Relaxed structures from a DFT study of Cu on In's site at the In core of the 30° Shockley partial in InP (F-43m)

They can include metastable forms and reference structures, such as a clean host or a free molecule. Learned potentials proposed many of the starting structures, and made any amorphous part.

The defect in the dipole's cell (CuIn287P288, charge +1, net moment 1 μB), relaxed in r2SCAN:
576
Lattice="22.3452 -20.4671 0.9988 21.172 20.4671 -0.9253 0 0 16.707" pbc="T T T"
P 13.005 9.785 -0.399
P 27.514 9.779 -0.251
In 15.43 10.639 -0.281
In 29.912 10.637 -0.343
P 15.456 13.205 -0.273
P 17.896 6.388 -0.22
P 25.146 6.372 -0.181
In 20.315 7.227 -0.182
In 27.549 7.226 -0.24
P 20.284 9.783 -0.207
In 22.697 10.628 -0.2
P 22.697 13.185 -0.17
In 17.882 14.048 -0.189
In 25.103 14.034 -0.202
P 22.815 2.966 -0.09
In 17.972 3.836 -0.144
In 25.217 3.817 -0.11
P 17.95 16.61 -0.113
P 25.126 16.59 -0.124
In 20.376 17.474 -0.078
In 15.865 0.441 0.043
In 22.959 0.413 0.045
P 13.526 -0.48 0.143
P 20.552 -0.43 0.054
P 18.301 -3.829 0.21
In 20.709 -2.983 0.179
In 13.551 -3.035 0.294
In 27.997 -2.994 0.256
P 30.526 -7.238 0.404
P 32.963 -3.755 0.39
In 11.177 -6.566 0.481
In 32.943 -6.336 0.497
P 11.227 -4.051 0.493
P 8.739 -7.288 0.617
In 6.345 -3.01 0.733
In 35.4 -2.957 0.815
P 6.386 -0.447 0.867
In 4.051 0.466 0.98
P 42.903 -0.431 1.063
In 40.496 0.429 1.09
P 35.632 -0.404 1.186
P 4.404 2.999 1.236
In 6.857 3.828 1.302
P 6.92 6.384 1.422
In 35.946 3.901 1.473
P 35.971 6.447 1.542
P 9.973 -0.638 1.631
In 9.358 7.198 1.622
P 11.893 2.919 1.721
P 33.528 3.157 1.705
In 31.146 7.287 1.703
P 31.133 9.831 1.733
In 11.793 10.66 1.672
P 14.245 6.38 1.77
P 28.763 6.392 1.846
P 16.651 9.79 1.818
In 26.311 10.628 1.845
In 14.305 3.823 1.851
In 28.819 3.836 1.903
P 21.527 6.377 1.915
In 16.669 7.23 1.856
In 23.938 7.222 1.907
P 23.904 9.779 1.887
In 19.072 10.635 1.878
P 19.086 13.195 1.903
P 26.304 13.183 1.874
In 21.503 14.046 1.925
P 19.189 2.976 1.967
P 26.429 2.968 1.986
In 21.601 3.821 1.989
P 21.559 16.605 2.006
In 23.971 17.468 1.988
P 31.289 -0.456 2.11
P 24.184 -0.443 2.142
In 12.244 0.408 2.146
In 19.361 0.427 2.149
In 26.579 0.417 2.119
In 33.526 0.672 2.094
In 21.927 -16.621 2.227
P 16.958 -0.425 2.193
P 19.514 -17.484 2.261
P 22.001 -14.063 2.324
In 24.419 -13.213 2.336
In 21.997 -6.392 2.344
P 21.932 -3.837 2.274
In 17.107 -2.978 2.304
In 24.345 -2.995 2.287
In 17.204 -13.184 2.381
P 24.444 -10.654 2.372
P 17.203 -10.633 2.419
In 19.612 -9.79 2.371
In 26.865 -9.812 2.421
P 26.857 -7.251 2.395
P 19.585 -7.235 2.359
In 14.755 -6.4 2.446
P 14.712 -3.844 2.409
P 29.239 -3.842 2.379
In 31.665 -2.984 2.43
In 29.279 -6.404 2.472
In 9.961 -3.103 2.475
P 31.725 -10.693 2.569
In 12.374 -9.81 2.562
P 12.358 -7.263 2.607
P 34.161 -7.23 2.61
In 7.534 -6.44 2.714
In 36.594 -6.41 2.812
P 7.558 -3.888 2.772
In 7.817 0.426 2.799
P 36.654 -3.845 2.885
In 39.1 -3.014 2.987
P 2.951 -0.438 3.082
In 0.558 0.435 3.122
P 39.352 -0.46 3.194
In 36.988 0.419 3.239
P 8.133 2.925 3.375
P 37.107 2.981 3.534
In 34.779 7.278 3.647
In 10.592 3.72 3.748
P 10.583 6.304 3.733
In 32.347 4 3.807
P 32.349 6.519 3.801
In 13 7.206 3.841
P 13.005 9.78 3.78
In 29.927 10.655 3.834
In 27.555 7.239 3.935
P 27.525 9.793 3.926
In 15.43 10.63 3.9
P 15.455 13.196 3.913
P 15.53 2.97 3.978
P 30.02 2.984 4
In 17.956 3.819 4.038
P 17.888 6.377 3.957
P 25.154 6.379 3.997
In 20.308 7.224 3.996
P 20.284 9.783 3.969
In 22.699 10.634 3.977
P 22.71 13.195 4.005
In 17.88 14.037 3.996
In 25.121 14.052 3.975
P 22.823 2.97 4.087
In 25.223 3.824 4.067
P 17.941 16.597 4.082
P 25.184 16.614 4.051
In 20.364 17.461 4.106
P 27.744 -0.457 4.248
P 20.597 -0.435 4.228
In 15.668 0.425 4.244
In 22.992 0.419 4.225
In 30.109 0.423 4.201
P 23.121 -17.476 4.314
In 25.545 -16.616 4.329
In 18.334 -16.615 4.364
P 25.624 -14.059 4.429
In 20.802 -13.203 4.419
P 23.21 -7.242 4.441
P 18.323 -3.837 4.386
P 25.569 -3.848 4.395
In 20.726 -2.987 4.358
In 27.987 -3.006 4.442
P 13.227 -0.435 4.371
P 18.391 -14.056 4.458
In 28.05 -13.216 4.501
P 28.088 -10.653 4.521
P 20.814 -10.645 4.458
In 16.004 -9.793 4.519
In 23.229 -9.8 4.457
P 15.978 -7.243 4.517
In 18.381 -6.391 4.45
In 25.629 -6.406 4.472
In 13.477 -2.985 4.476
P 13.603 -10.65 4.615
In 30.516 -9.811 4.637
P 30.528 -7.235 4.58
P 32.982 -3.758 4.573
In 11.114 -6.356 4.669
In 32.95 -6.348 4.674
P 11.058 -3.765 4.686
P 8.734 -7.259 4.796
In 6.429 -3.002 4.902
In 35.443 -3.004 4.977
P 6.722 -0.441 4.992
In 4.273 0.425 5.123
P 35.795 -0.463 5.343
P 42.876 -0.446 5.265
In 40.497 0.436 5.319
In 33.551 0.669 5.288
P 4.438 2.979 5.402
In 6.879 3.811 5.459
In 35.972 3.919 5.638
P 6.93 6.374 5.585
P 35.98 6.457 5.725
In 9.362 7.198 5.791
In 11.794 10.659 5.849
P 11.842 2.884 5.928
P 33.57 3.13 5.859
In 31.142 7.297 5.912
P 31.132 9.837 5.917
In 14.275 3.792 6.04
P 14.231 6.357 5.952
P 28.76 6.396 6.024
In 16.657 7.216 6.033
P 16.647 9.778 5.998
In 26.308 10.623 6.021
P 19.195 2.976 6.141
In 28.81 3.843 6.075
P 21.528 6.377 6.09
In 23.938 7.222 6.082
P 23.901 9.777 6.063
In 19.069 10.627 6.056
P 19.089 13.187 6.083
P 26.296 13.176 6.056
In 21.505 14.043 6.1
In 23.977 17.476 6.149
P 26.426 2.967 6.167
In 21.605 3.822 6.164
P 21.566 16.603 6.18
P 16.978 -0.434 6.292
P 24.18 -0.443 6.341
P 31.458 -0.397 6.276
In 19.374 0.427 6.288
In 26.572 0.417 6.334
P 19.514 -17.477 6.446
In 21.927 -16.613 6.41
P 22 -14.056 6.503
In 24.416 -13.2 6.515
P 24.446 -10.643 6.549
P 19.585 -7.232 6.544
In 21.998 -6.391 6.527
P 14.713 -3.854 6.535
P 21.934 -3.836 6.461
In 17.106 -2.986 6.46
In 24.347 -2.996 6.471
In 17.217 -13.179 6.56
P 17.206 -10.629 6.605
In 19.616 -9.787 6.553
In 26.869 -9.802 6.601
P 26.866 -7.24 6.572
In 14.76 -6.408 6.603
In 29.29 -6.394 6.649
P 29.259 -3.826 6.554
In 31.681 -2.948 6.602
In 12.105 0.401 6.566
P 31.727 -10.693 6.744
In 12.377 -9.819 6.696
P 12.361 -7.273 6.695
P 34.16 -7.23 6.791
In 7.527 -6.455 6.905
In 9.925 -3.102 6.915
In 36.596 -6.416 7
P 7.526 -3.907 6.993
P 36.649 -3.849 7.081
In 39.092 -3.005 7.177
P 2.988 -0.428 7.181
In 7.674 0.443 7.225
In 0.591 0.436 7.263
P 39.301 -0.445 7.4
In 36.935 0.478 7.469
P 8.087 2.961 7.577
P 9.929 -0.629 7.739
P 37.104 3.017 7.72
In 34.774 7.297 7.83
In 10.559 3.739 7.944
P 10.574 6.318 7.912
In 32.361 3.916 7.978
P 32.368 6.457 7.974
In 12.996 7.21 8.018
P 13.005 9.784 7.957
In 29.911 10.635 8.02
P 17.895 6.389 8.134
In 27.547 7.226 8.119
P 20.282 9.784 8.149
P 27.513 9.778 8.104
In 15.431 10.631 8.078
P 15.458 13.197 8.097
P 15.558 2.975 8.151
P 30.012 3 8.177
In 17.971 3.837 8.21
In 25.218 3.819 8.25
P 25.145 6.373 8.175
In 20.314 7.228 8.172
In 22.696 10.628 8.155
P 22.696 13.185 8.185
In 17.884 14.043 8.172
In 25.102 14.035 8.153
P 25.125 16.59 8.232
P 22.816 2.966 8.266
P 17.953 16.604 8.259
In 20.379 17.47 8.283
P 20.556 -0.429 8.413
P 27.83 -0.444 8.417
In 15.863 0.442 8.397
In 22.965 0.415 8.415
In 30.206 0.463 8.355
P 23.132 -17.476 8.486
In 25.558 -16.617 8.491
In 20.71 -2.981 8.535
P 13.524 -0.48 8.497
In 18.345 -16.608 8.554
P 18.395 -14.052 8.639
P 25.629 -14.06 8.596
In 20.806 -13.2 8.601
P 20.821 -10.643 8.637
In 23.235 -9.796 8.637
P 23.22 -7.238 8.618
In 18.368 -6.384 8.629
In 25.638 -6.397 8.649
P 18.302 -3.828 8.564
P 25.587 -3.838 8.572
In 13.55 -3.035 8.648
In 28.008 -2.998 8.622
In 28.058 -13.227 8.669
P 28.089 -10.661 8.696
In 15.99 -9.786 8.698
P 15.959 -7.232 8.698
P 13.578 -10.62 8.794
In 30.515 -9.814 8.814
P 30.525 -7.237 8.759
In 11.176 -6.566 8.835
P 11.226 -4.051 8.846
P 32.966 -3.758 8.75
In 32.945 -6.348 8.854
P 8.739 -7.29 8.974
In 6.344 -3.01 9.088
In 35.418 -3.003 9.168
P 6.386 -0.446 9.222
In 4.051 0.466 9.339
P 42.921 -0.435 9.433
P 35.721 -0.448 9.531
In 40.523 0.433 9.497
P 4.403 3 9.591
In 6.857 3.828 9.656
In 35.984 3.917 9.85
P 6.919 6.385 9.776
P 35.978 6.457 9.901
P 9.972 -0.638 9.983
In 9.358 7.198 9.976
In 11.792 10.662 10.027
In 33.577 0.667 10.117
P 11.893 2.919 10.074
P 33.564 3.157 10.09
P 14.244 6.381 10.125
In 31.155 7.27 10.083
P 31.137 9.817 10.09
In 14.304 3.824 10.205
P 28.765 6.39 10.201
In 16.668 7.23 10.212
P 16.65 9.789 10.178
P 23.903 9.779 10.241
In 19.071 10.634 10.235
In 26.31 10.628 10.2
P 26.304 13.183 10.227
P 19.188 2.976 10.32
P 26.433 2.964 10.341
In 21.6 3.823 10.343
In 28.819 3.838 10.281
P 21.526 6.377 10.269
In 23.937 7.224 10.263
P 19.086 13.194 10.264
In 21.502 14.045 10.282
In 23.971 17.468 10.345
P 21.559 16.603 10.367
P 16.956 -0.425 10.547
P 24.217 -0.437 10.501
P 31.385 -0.431 10.511
In 12.243 0.408 10.499
In 19.358 0.427 10.504
In 26.625 0.415 10.507
P 19.521 -17.478 10.631
In 21.934 -16.617 10.588
P 21.94 -3.832 10.627
In 24.353 -2.99 10.645
P 22.005 -14.059 10.681
In 17.214 -13.179 10.741
In 24.422 -13.209 10.691
P 24.447 -10.649 10.726
In 19.616 -9.785 10.726
P 19.589 -7.231 10.713
P 26.864 -7.243 10.749
In 22.002 -6.387 10.699
P 29.256 -3.828 10.739
In 17.106 -2.979 10.657
P 17.206 -10.628 10.774
In 26.868 -9.806 10.776
In 14.754 -6.402 10.8
In 29.286 -6.395 10.83
P 14.712 -3.846 10.762
In 9.961 -3.103 10.828
In 31.69 -2.987 10.814
P 31.725 -10.693 10.924
In 12.375 -9.815 10.916
P 12.358 -7.267 10.959
P 34.156 -7.228 10.971
In 7.533 -6.439 11.069
P 7.558 -3.888 11.126
In 36.588 -6.402 11.177
In 7.818 0.427 11.153
P 36.636 -3.839 11.266
In 39.08 -3.006 11.347
P 2.954 -0.439 11.443
In 0.562 0.435 11.494
P 39.295 -0.448 11.558
In 36.923 0.446 11.714
P 8.133 2.926 11.729
P 37.102 3.009 11.924
In 34.775 7.274 12.016
In 10.592 3.721 12.101
P 10.584 6.305 12.087
P 13.004 9.783 12.134
P 32.365 6.46 12.158
In 13 7.209 12.195
In 29.929 10.652 12.188
P 15.529 2.97 12.331
In 32.373 3.922 12.265
P 17.888 6.376 12.312
P 25.155 6.378 12.349
In 27.557 7.238 12.293
P 20.285 9.782 12.324
P 27.526 9.793 12.278
In 15.427 10.638 12.257
In 22.699 10.634 12.331
P 15.449 13.204 12.274
In 25.121 14.051 12.329
P 22.824 2.969 12.438
P 30.017 2.98 12.362
In 17.956 3.818 12.392
In 25.224 3.823 12.422
In 20.307 7.224 12.35
P 22.712 13.194 12.36
In 17.874 14.047 12.352
P 17.93 16.606 12.44
P 25.186 16.613 12.405
In 20.354 17.463 12.462
P 20.6 -0.435 12.578
P 27.849 -0.435 12.611
In 15.666 0.425 12.597
In 22.997 0.419 12.573
P 23.123 -17.476 12.674
In 18.33 -16.608 12.735
In 25.546 -16.616 12.685
P 18.324 -3.837 12.738
P 25.583 -3.837 12.748
In 20.727 -2.987 12.71
P 13.225 -0.435 12.724
In 30.259 0.443 12.68
P 25.624 -14.059 12.784
P 18.394 -14.05 12.818
In 20.803 -13.198 12.776
P 20.817 -10.64 12.813
In 23.233 -9.794 12.811
P 23.216 -7.236 12.794
In 18.381 -6.391 12.804
In 25.636 -6.396 12.827
In 13.477 -2.986 12.829
In 28.004 -2.988 12.808
In 28.05 -13.215 12.855
P 28.087 -10.653 12.876
In 16.003 -9.795 12.875
P 15.978 -7.245 12.87
P 30.526 -7.236 12.936
P 32.976 -3.757 12.946
P 13.602 -10.653 12.969
In 30.514 -9.808 12.992
In 11.114 -6.358 13.021
In 32.942 -6.331 13.034
P 11.058 -3.767 13.039
P 8.735 -7.262 13.148
In 6.431 -3.002 13.256
In 35.415 -2.88 13.333
P 6.726 -0.441 13.346
In 4.279 0.425 13.479
P 42.849 -0.443 13.622
P 35.448 -0.339 13.623
In 40.457 0.425 13.686
P 4.44 2.979 13.756
In 6.881 3.812 13.813
P 6.931 6.374 13.938
In 35.878 3.912 14.022
P 35.973 6.457 14.089
In 9.363 7.2 14.144
Cu 33.546 0.7 14.155
P 33.57 2.931 14.229
In 11.793 10.667 14.202
P 11.843 2.885 14.282
P 14.231 6.358 14.306
In 31.155 7.282 14.259
P 31.135 9.827 14.264
In 14.276 3.793 14.394
In 28.811 3.841 14.442
P 21.529 6.376 14.443
P 28.765 6.396 14.375
In 16.657 7.217 14.387
In 23.939 7.221 14.435
P 16.647 9.779 14.35
P 23.903 9.776 14.416
In 19.069 10.629 14.408
In 26.309 10.622 14.374
P 19.089 13.189 14.433
P 26.298 13.176 14.409
P 19.195 2.976 14.493
P 26.425 2.963 14.516
In 21.606 3.822 14.515
In 21.505 14.044 14.453
P 21.565 16.603 14.529
In 23.977 17.476 14.501
P 16.976 -0.435 14.643
In 19.372 0.426 14.637
P 24.188 -0.443 14.682
P 31.637 -0.331 14.696
In 26.587 0.409 14.665
P 19.51 -17.485 14.807
In 21.92 -16.615 14.768
P 21.935 -3.836 14.812
In 17.106 -2.986 14.813
In 24.348 -2.995 14.822
P 21.998 -14.058 14.858
In 17.205 -13.182 14.919
In 24.413 -13.201 14.869
P 24.445 -10.644 14.902
In 19.613 -9.787 14.907
P 19.586 -7.232 14.897
P 26.866 -7.24 14.926
In 21.998 -6.391 14.879
P 14.713 -3.854 14.888
P 29.267 -3.821 14.911
In 12.106 0.401 14.92
P 17.204 -10.63 14.96
In 26.867 -9.801 14.955
P 12.361 -7.273 15.048
In 14.76 -6.408 14.956
In 29.29 -6.384 15.004
In 31.674 -2.865 14.958
P 31.727 -10.692 15.096
In 12.376 -9.82 15.05
P 34.157 -7.226 15.143
In 7.527 -6.454 15.256
In 36.58 -6.376 15.347
P 7.528 -3.907 15.346
In 9.927 -3.102 15.268
P 36.621 -3.809 15.424
In 39.063 -2.981 15.527
P 2.985 -0.428 15.531
In 0.587 0.434 15.608
In 7.678 0.443 15.579
P 39.185 -0.419 15.738
In 36.751 0.459 15.716
P 8.089 2.962 15.93
P 9.931 -0.629 16.094
P 37.077 2.995 16.067
In 32.384 3.889 16.247
In 34.76 7.3 16.183
In 10.56 3.74 16.297
P 10.575 6.319 16.265
P 32.364 6.446 16.327
In 12.997 7.212 16.371
P 15.559 2.975 16.504
P 30.017 2.996 16.526
In 30.195 0.441 16.622
P 23.134 -17.478 16.838
In 25.558 -16.618 16.843
P 27.806 -0.444 16.765
In 18.307 -16.621 16.9
P 25.629 -14.061 16.949
P 25.579 -3.843 16.925
P 18.388 -14.062 16.992
In 20.796 -13.206 16.953
In 28.058 -13.228 17.022
P 28.089 -10.662 17.049
P 20.817 -10.648 16.99
In 23.231 -9.8 16.99
P 23.215 -7.242 16.971
In 18.367 -6.385 16.982
In 25.633 -6.4 17.001
P 13.576 -10.615 17.15
In 15.988 -9.786 17.052
P 15.958 -7.231 17.051
In 30.515 -9.812 17.166
